Crystal  Symmetry  Case  Functional  Theoretical electronic band gap [eV]
AlNiCo2  P4/mmm, tetragonal  uniaxial [110] strain of -3%  mBEEF  0.00